Calculated properties

germanium (100) surface, initially bare with p(2×2) buckled dimers, after adsorption of 1.6 × 10¹⁴ HCl molecules/cm², cell area 1.28 nm²; r2SCAN+rVV10 (remark: from a provisional projection); mean ICOHP of the intact back bonds to Ge before the modification (surface Ge bonded to 1 Cl of the added atoms): -4.59 eV; mean ICOHP of the intact back bonds to Ge after the modification (surface Ge bonded to 1 Cl of the added atoms): -5.00 eV